{"formula": "triclinic C₂₄H₂₄Cl₆Sb", "sg": "#2", "xc": "r2SCAN+rVV10", "Cl 3p PDOS per atom integrated over occupied states": 5.4, "occupied Cl 3p band centre relative to E_F [eV]": -3.02}
{"formula": "monoclinic AuGaLa₂", "sg": "#11", "xc": "r²SCAN", "abs. cross section per particle volume (small sphere in water, 400–700 nm) [μm²/μm³]": 27, "abs. cross section per particle volume (small sphere in water, 700–1350 nm) [μm²/μm³]": 6.1}
{"formula": "monoclinic AsCsSe₄Sr", "sg": "#11", "xc": "r2SCAN+rVV10", "electron effective mass m* [mₑ]": 0.69}
{"formula": "Cs2LiFe(CN)6", "sg": "Fm-3m", "xc": "r²SCAN", "onset of opposite-spin states below the top of the valence band [eV]": 0.60, "opposite-spin conduction band edge above the CBM [eV]": 3.36}